Calculations on adsorbed SiCl4 on NiSi(111) (mixed Ni/Si termination, CH2CHCH2 precoverage 1.7 nm⁻²) (1.16 nm² of surface per periodic cell) with rev-vdW-DF2 yield a Cl–Si bond length in the adsorbate of 2.04 Å.